formula  system  method  remark  result
bare Co(0001) surface  ordered monolayer of the carboxylic acid C13H23F3O2 (R-COOH → RCOO* + ½ H2, R = 12,12,12-trifluorododecyl), 4.76 molecules per square nanometre, with 1 in the computational cell  BEEF-vdW on rev-vdW-DF2 geometries  not checked against measurements  SAM formation energy per molecule vs the unfunctionalized surface and gas-phase precursor (negative if exothermic) -1.47 eV; surface work function prior to functionalisation 5.14 eV
bare Pt(111) surface  ordered monolayer of the phosphonic acid C11H25O4P (R-PO(OH)2 → RPO3H* + ½ H2, R = 11-hydroxyundecyl), 3.75 molecules per square nanometre, with 1 in the computational cell  r2SCAN+rVV10 on rev-vdW-DF2 geometries  not checked against measurements  SAM formation energy per molecule vs the unfunctionalized surface and gas-phase precursor (negative if exothermic) -2.00 eV; surface work function prior to functionalisation 5.84 eV
bare W(110) surface  ordered monolayer of the phosphonic acid C6H2F5O3P (R-PO(OH)2 → RPO3H* + ½ H2, R = pentafluorophenyl), 4.04 molecules per square nanometre, with 2 in the computational cell  rev-vdW-DF2  not checked against measurements  SAM formation energy per molecule vs the unfunctionalized surface and gas-phase precursor (negative if exothermic) -3.13 eV; ΔE_rxn per unit area (vs uncoated surface + gas, negative if exothermic) -12.6 eV/nm²; surface work function prior to functionalisation 5.07 eV
bare Ni(111)  ordered monolayer of the carboxylic acid C7HF5O2 (R-COOH → RCOO* + ½ H2, R = pentafluorophenyl), 3.85 molecules per nm², 2 per cell  optB88-vdW on rev-vdW-DF2 geometries  not checked against measurements  SAM formation energy per molecule vs the unfunctionalized surface and gas-phase precursor (negative if exothermic) -1.65 eV